{"compound": "rutile SnO2", "space_group": "#136", "method": "PBEsol", "remark": "without LO-TO splitting", "ω_max(Γ) [cm⁻¹]": 733, "measured": "highest zone-centre phonon 777 cm⁻¹ (rutile, single crystal, B2g mode)"}
{"compound": "tetragonal HfGeO4", "space_group": "#125", "method": "LDA", "remark": "doubtful", "harmonic mean of the directional hole effective masses [m₀]": 1.942}
{"compound": "trigonal Pb2ZnSeTe2", "space_group": "#156", "system": "pressurized to 3 GPa", "method": "HSE06", "calculated bandgap [eV]": 0.00}
{"compound": "LuGaPAs", "space_group": "Pmm2", "system": "-0.8% biaxial strain in the (010) plane", "method": "PBE0@PBE", "calculated lowest direct bandgap [eV]": 2.137}
{"compound": "tetragonal BaTiO3", "method": "GLLB-SC", "remark": "doubtful", "harmonic mean of the directional hole effective masses [m₀]": 1.323}
{"compound": "monoclinic Co5Pd3", "space_group": "#12", "system": "-3% strain applied along the [010] axis", "method": "vdW-DF-cx", "magnetic moment per atom [μB per atom]": 1.21}
{"compound": "tetragonal ZrO2", "space_group": "#137", "system": "+1.2% strain applied along the [001] axis", "method": "PBEsol", "lowest Γ-point phonon frequency excluding acoustic modes (imaginary reported as negative) [cm⁻¹]": 106.8}
{"compound": "monoclinic ordered Si2.5Ge0.5N4", "space_group": "#6", "system": "(001) plane strained biaxially by +1.5%", "method": "PET-MAD-S 1.6 (machine-learned potential)", "mean atomic volume [Å^3/atom]": 10.9}